Relaxed structures from a DFT study of a free-standing (112) film of 8 cation layers cut from tetragonal (P42/nmc) HfO2; indexed on a 3.6 × 3.6 × 5.2 Å cell, 1×2 cell, bare

They can include metastable forms, forms that only their symmetry keeps from distorting, and reference structures, such as a clean host or a free molecule. Many lattices were held, and may come from another functional. Learned potentials proposed many of the starting structures, and made any amorphous part.

A film (32 Hf and 64 O atoms), relaxed in r2SCAN+rVV10:
96
Lattice="5.0421 0 0 0 14.4247 0 0 0 28.1" pbc="T T F"
O 1.821 9.359 7.012
O 0.922 1.243 7.431
O 3.897 5.921 7.407
O 3.725 12.747 7.633
O 1.488 6.055 7.651
O 3.418 2.342 7.923
Hf 2.707 4.3 7.866
Hf 2.661 7.759 7.853
O 1.319 12.777 7.858
Hf 2.43 0.073 7.963
Hf 2.584 10.999 7.955
O 4.013 9.43 8.056
O 0.91 3.84 8.715
Hf 0.056 1.993 9.076
Hf 0.133 5.885 9.126
Hf 5.001 12.853 9.323
O 3.843 0.183 9.48
O 1.304 7.885 9.468
O 1.265 10.77 9.462
O 3.55 4.551 9.596
O 3.811 7.418 9.612
O 1.313 0.246 9.691
O 3.697 11.267 9.816
Hf 4.857 9.358 9.865
O 1.28 5.646 10.834
O 3.903 2.292 10.989
O 1.382 2.484 11.183
O 0.687 12.46 11.211
Hf 2.616 0.638 11.314
Hf 2.362 7.5 11.308
Hf 2.648 4.13 11.43
O 3.552 9.228 11.448
Hf 2.295 11.231 11.478
O 1.066 9.384 11.672
O 3.236 13.17 11.709
O 3.667 5.982 11.788
O 0.942 0.341 12.545
Hf 0.089 2.26 12.818
O 3.786 3.841 13.131
O 1.268 4.207 13.138
O 1.484 7.138 13.09
O 3.627 11.142 13.1
Hf 4.91 13.062 13.072
O 3.529 0.92 13.208
Hf 4.934 5.837 13.346
Hf 4.853 9.552 13.314
O 1.115 11.391 13.403
O 4.009 7.745 13.66
O 1.041 2.108 14.666
O 3.569 13.123 14.689
O 1.192 9.13 14.836
Hf 2.359 3.991 14.915
Hf 2.483 0.546 15.016
O 3.646 5.637 14.98
Hf 2.478 7.539 15.034
Hf 2.477 11.413 15.03
O 1.021 13.513 14.959
O 1.139 5.87 15.202
O 3.696 9.766 15.235
O 3.515 2.408 15.307
O 0.811 11.268 16.253
O 3.737 0.377 16.635
O 3.889 7.654 16.63
Hf 4.929 2.278 16.718
O 1.362 3.738 16.691
Hf 0.151 9.383 16.667
Hf 4.968 13.124 16.73
Hf 4.963 5.916 16.852
O 3.347 11.841 16.894
O 1.247 0.737 16.977
O 1.356 7.672 17.015
O 3.909 4.177 17.055
O 1.274 12.976 18.348
O 3.957 9.661 18.404
O 1.451 9.81 18.448
Hf 2.531 0.531 18.602
O 3.9 2.145 18.569
Hf 2.546 4.096 18.552
O 0.99 5.458 18.579
O 3.578 6.131 18.636
Hf 2.688 7.972 18.737
O 3.943 13.423 18.752
Hf 2.701 11.53 18.882
O 1.439 2.418 19.109
O 1.223 7.712 20.073
Hf 0.156 9.681 20.052
O 3.603 4.175 20.233
Hf 4.979 5.967 20.216
Hf 0.271 13.254 20.26
O 1.964 14.267 20.344
Hf 4.967 2.628 20.381
O 3.887 8.055 20.439
O 4.041 11.382 20.367
O 1.394 11.362 20.497
O 4.649 0.749 20.908
O 0.818 4.424 21.088
